Simulation summary

Q: What does PBEsol give for TiPt3 (Cmmm) (under -0.5% of biaxial strain in the (110) plane)?
A: The mean density of states in a window of roughly ±0.4 eV centred on EF is 0.565 states/eV per atom.

Q: What does RPBE give for a L11 NiCu(10-10) slab (5.0 Å slab) (remark: doubtful: it includes the strain energy of another functional's geometry)?
A: The surface energy is 1.64 J/m².

Task: estimate the PBEsol result for W2MoSi6 (I4/mmm).
Answer: ΔEf -0.50 eV atom⁻¹

Task: estimate the PBEsol result for a C11b FeAl2(100) slab (5.9 Å slab) (remark: doubtful).
Answer: surface energy 2.70 J/m²

Q: What does PBE give for La2PdPt3Ga3Al3 (P3m1) (remark: doubtful: it includes the strain energy of another functional's geometry)?
A: The ΔE_mix vs. P6/mmm La2Pd4Ga3Al3 and P6/mmm La2Pt4Ga3Al3 is -3.552 meV per atom.

Q: What does revTPSS give for ordered In0.5Ga0.5P (Pmn2_1) (remark: doubtful: it includes the strain energy of another functional's geometry)?
A: The ΔEf is -0.23 eV atom⁻¹.

Task: estimate the MACE-MPA-0 (machine-learned potential) result for ordered In0.8Ga0.2Sb (Imm2).
Answer: volume per atom 34.8 Å^3/atom

Q: What does PBEsol give for Ca2Si2AsP2Br3 (Cm)?
A: The volume per atom is 25.7 Å^3/atom.

Task: estimate the r2SCAN+rVV10 result for the (110) surface of AuAgZn2 (Fm-3m) (8.8 Å film).
Answer: E_vac − EF 4.83 eV

Q: What does GLLB-SC give for a sheet of W2S3Se (P2/m) (2 layers) (remark: doubtful)?
A: The CBM effective mass is 0.67 mₑ.

Q: What does MACE-MPA-0 (machine-learned potential) give for AgBiPI (R3m)?
A: The minimum optical phonon frequency ω_min at the Γ point (imaginary modes negative) is 23.08 cm-1.

Q: What does LDA give for a film, in (100) orientation, of germanium telluride (~12 Å thick, outermost Ge replaced by Sn)?
A: The mean nearest-neighbour distance is 2.877 angstrom, the distance between the outermost atomic planes is 8.954 angstrom and the distance from a substituted site to the nearest host atom in the film is 2.904 angstrom.

Q: What does optB88-vdW give for ordered Ta0.75Nb0.25Cr2 (P3m1) (remark: doubtful: it includes the strain energy of another functional's geometry)?
A: The ΔEf is -0.06 eV atom⁻¹.

Q: What does PBE+D3(BJ) give for tantalum-site chromium in TaMoS4 (P-3m1) (1-in-6 replacement)?
A: The unit cell dimension a is 3.209 angstrom, the c-axis length is 24.00 angstrom, the ⟨dNN⟩ (dopant site, 6-fold coordination) is 2.350 angstrom and the volumetric strain based on volume per atom is -1.304 %.

Task: estimate the SevenNet-0 (machine-learned potential) result for MgZn5O6 (P31m).
Answer: volume per atom 12.4 Å^3/atom

Task: estimate the LDA result for the (100) surface plane of titanium dioxide(B) (17.3 Å slab).
Answer: surface energy 1.00 J/m²
When TiO2 (rutile, P42/mnm) is measured, the mean surface energy is 2.2 J/m² (calorimetry).

Task: estimate the r2SCAN result for a neutral tin-site vacancy in Ag3Cu3AlSn (Pm) (supercell size: 32 atoms).
Answer: mean density of states in a window of roughly ±0.4 eV centred on EF 0.293 states/eV per atom

Task: estimate the mBJ result for ordered K0.5Li0.5TaO3 (R3).
Answer: calculated width of the largest electronic gap close to EF 4.185 eV and calculated occupied-unoccupied gap 4.185 eV

Task: estimate the PBE result for an ordered SnS0.2Se0.8(11-20) slab (R-3m) (4.2 Å slab) (remark: doubtful: it includes the strain energy of another functional's geometry).
Answer: surface energy 0.10 J/m²

Task: estimate the PBEsol result for a 1T-rhodium ditelluride(10-10) slab (P-3m1) (10.2 Å slab).
Answer: E_vac − EF 4.75 eV

Task: estimate the rigid-ion Morse (force field) result for ZrSnO4 (P2_1/c) (remark: doubtful: the cell and its end members may not have kept one structure).
Answer: ΔE_mix vs. Pa-3 SnO2 and Pa-3 ZrO2 -10.24 meV per atom

Task: estimate the PBE result for a PtPdF8(100) slab (C2) (13.5 Å slab).
Answer: E_vac − EF 8.62 eV

Task: estimate the PBEsol result for neutral iron on the bismuth site in alpha-bismuth ferrite (30-atom host supercell, chemical potentials taken from the elemental phases).
Answer: ΔEf 1.33 eV

Q: What does PBEsol give for a Ni2In3(0001) slab (P-3m1) (10.6 Å slab)?
A: The mean nearest-neighbour distance is 2.619 angstrom, the vertical distance between the film's topmost and bottommost nuclei is 8.946 angstrom and the closest atom–atom distance is 2.599 angstrom.